First-principles data

## rock-salt InAs (Fm-3m), (110) surface, 8.0 Å film
DFT-PBEsol results
surface formation energy: 0.6 J/m^2
expt.: InAs (F-43m): surface energy = 0.43 J/m² (single crystal, (110) face, indentation)

## Pt2SnBi (P-6m2), (11-20) facet, 4.2 Å thick layer
HSE12s results
remark: doubtful: it includes the strain energy of another functional's geometry
surface formation energy: 0.6 J/m^2

## NaRhS2 (P-3m1), (10-10) facet, 9.3 Å thick layer
DFT-HSE06 results
surface formation energy: 0.8 J/m^2

## SrYSe2F (P4/nmm), (100) facet, 8.1 Å thick layer
DFT-HSE06 results
surface formation energy: 0.6 J/m^2

## CaMgAuAl (C2/m), (001) facet, 15.1 Å thick layer
MACE-MPA-0 (machine-learned potential) results
surface formation energy: 0.8 J/m^2

## PdNiGeSi (Pmn21), (100) surface, 5.0 Å film
DFT-PBEsol results
surface formation energy: 1.5 J/m^2

## Ca4Ag2InGa (R-3m), (11-20) surface, 7.8 Å film
PET-MAD-S 1.6 (machine-learned potential) results
surface formation energy: 0.7 J/m^2

## Pb4Cd2S3Se3 (C2/m), (010) facet, 18.5 Å thick layer
MS1 results
remark: doubtful: it includes the strain energy of another functional's geometry
surface formation energy: 0.3 J/m^2

## Sc2Ti2Sn2N (I4/mmm), (001) surface, 22.1 Å film
DFT-HSE06 results
remark: doubtful: it includes the strain energy of another functional's geometry
surface formation energy: 0.7 J/m^2

## KLi2LuSb2 (P-3m1), (11-20) surface, 9.2 Å film
HSEsol results
remark: doubtful: it includes the strain energy of another functional's geometry
surface formation energy: 0.5 J/m^2

## MnNbO4 (I-4m2), (100) facet, 7.8 Å thick layer
PET-OMat-S (machine-learned potential) results
surface formation energy: 0.4 J/m^2

## MgIn2 (C2/c), (001) facet, 13.7 Å thick layer
r2SCAN+D3(BJ) results
remark: doubtful: it includes the strain energy of another functional's geometry
surface formation energy: 0.8 J/m^2

## Sr2Nb2O7 (C2/m), (110) facet, 5.6 Å thick layer
DFT-HSE06 results
surface formation energy: 0.6 J/m^2

## Ho2CF2 (P-3m1), (11-20) surface, 7.2 Å film
MACE-MPA-0 (machine-learned potential) results
surface formation energy: 1.2 J/m^2

## Co4PtNi4 (I4/mmm), (110) facet, 21.2 Å thick layer
r2SCAN+rVV10 results
remark: doubtful: it includes the strain energy of another functional's geometry
surface formation energy: 3.1 J/m^2

## CaMgGa3 (I-4m2), (100) facet, 8.5 Å thick layer
DFT (LDA) results
remark: doubtful: it includes the strain energy of another functional's geometry
surface formation energy: 1.0 J/m^2

## U2PN2 (P-3m1), (10-11) surface, 11.6 Å film
DFT (LDA) results
remark: doubtful
surface formation energy: 2.3 J/m^2

## Ca2Mg2Cu (R-3m), (11-20) surface, 5.2 Å film
SevenNet-0 (machine-learned potential) results
surface formation energy: 0.4 J/m^2

## NaGeSb (P63mc), (10-10) surface, 13.9 Å film
PET-OMat-S (machine-learned potential) results
surface formation energy: 0.6 J/m^2

## TiVGe (I4/mmm), (001) surface, 13.8 Å film
PET-OMat-S (machine-learned potential) results
surface formation energy: 1.5 J/m^2

## Cu2AlTeSe2 (Cmc21), (100) facet, 5.9 Å thick layer
DFT-PBEsol results
surface formation energy: 0.4 J/m^2

## Ta6Ni7 (R-3m), (10-11) surface, 4.1 Å film
DFT-r2SCAN results
surface formation energy: 2.9 J/m^2

## CsScCdBr6 (P312), (11-20) facet, 3.5 Å thick layer
HISS results
remark: doubtful: it includes the strain energy of another functional's geometry
surface formation energy: 0.1 J/m^2

## Hg2Zn3S4Se (Cm), (010) facet, 3.9 Å thick layer
PET-MAD-S 1.6+D3(BJ) (machine-learned potential) results
surface formation energy: 0.4 J/m^2

## InGaSSe (P2/m), (100) facet, 18.9 Å thick layer
HISS results
remark: doubtful: it includes the strain energy of another functional's geometry
surface formation energy: 0.5 J/m^2

## Ti2WAl (P4/mmm), (110) facet, 9.1 Å thick layer
PET-MAD-S 1.6 (machine-learned potential) results
surface formation energy: 2.3 J/m^2

## Hf2Nb3C2N3 (C2/m), (100) surface, 4.6 Å film
DFT-HSE06 results
remark: doubtful: it includes the strain energy of another functional's geometry
surface formation energy: 3.9 J/m^2

## Pt4Pd3 (Immm), (010) facet, 9.8 Å thick layer
HISS results
remark: doubtful: it includes the strain energy of another functional's geometry
surface formation energy: 1.8 J/m^2

## Zr6GeSb2 (P-62m), (10-10) facet, 19.5 Å thick layer
r2SCAN+SOC results
remark: doubtful: it includes the strain energy of another functional's geometry
surface formation energy: 1.6 J/m^2

## LaAlSi2 (P-3m1), (11-20) surface, 8.3 Å film
DFT-HSE06 results
remark: doubtful: it includes the strain energy of another functional's geometry
surface formation energy: 1.0 J/m^2

## HfTa2Nb2C5 (C2/m), (010) facet, 9.0 Å thick layer
DFT-PBEsol results
surface formation energy: 1.8 J/m^2

## NiAgCu2 (R3m), (11-20) surface, 3.9 Å film
MACE-MPA-0 (machine-learned potential) results
surface formation energy: 1.3 J/m^2